orthorhombic Cs2MnSnTe4 (cesium manganese tin telluride) (Fddd) by hybrid DFT (HSE06) => net magnetization 0.6 μB/atom
tetragonal Tl2MnSnTe4 (thallium manganese tin telluride) (I-42m), (100) slab, film thickness 8.4 Å by HISS (remark: not the ground state) => net magnetization 0.6 μB/atom
cubic VMnRuCo intermetallic (F-43m), (110) slab, film thickness 4.1 Å by DFT (PBEsol) (remark: doubtful) => net magnetization 0.9 μB/atom
rhombohedral KHoS2 (potassium holmium sulfide) (R-3m), (11-20) slab, film thickness 4.0 Å by hybrid DFT (HSE06) (remark: not the ground state) => net magnetization 1.0 μB/atom
trigonal TlNiGaF6 (thallium nickel gallium fluoride) (P312), (11-20) slab, film thickness 7.8 Å by r2SCAN+rVV10 => net magnetization 0.2 μB/atom
trigonal Mo3MnGa2C2 (molybdenum manganese gallium carbide) (P3m1) by DFT (r2SCAN) => net magnetization 0.3 μB/atom
orthorhombic EuIrSn2 intermetallic (Cmcm), (001) slab, film thickness 7.5 Å by DFT (PBEsol) => net magnetization 1.7 μB/atom
hexagonal GdPdSb (gadolinium palladium antimonide) (P63mc), (10-10) slab, film thickness 15.8 Å by BEEF-vdW => net magnetization 2.3 μB/atom
tetragonal UCu2Si2 (uranium copper silicide) (I4/mmm), (100) slab, film thickness 7.8 Å by DFT (PBEsol) (remark: doubtful) => net magnetization 0.5 μB/atom
rhombohedral TbTlSe2 (terbium thallium selenide) (R-3m) by DFT (PBEsol) => net magnetization 1.5 μB/atom
perovskite manganese titanate(100) slab, film thickness 10.6 Å by DFT (r2SCAN) (remark: not the ground state) => net magnetization 1.0 μB/atom
monoclinic Fe5Ga intermetallic (C2/m), (100) slab, film thickness 10.3 Å by DFT (r2SCAN) => net magnetization 2.2 μB/atom
cubic LiFe3C (lithium iron carbide) (Pm-3m) by PBEsol+SOC => net magnetization 1.0 μB/atom
orthorhombic vanadium(III) oxychloride (Pmmn), sheet, 2L by hybrid DFT (HSE06) => net magnetization 0.7 μB/atom
monoclinic YNiF5 (yttrium nickel fluoride) (C2/c) by DFT (PBEsol) (remark: not the ground state) => net magnetization 0.3 μB/atom
orthorhombic Co3Ni intermetallic (Pmmn), (001) slab, film thickness 12.8 Å by DFT (PBEsol) => net magnetization 1.4 μB/atom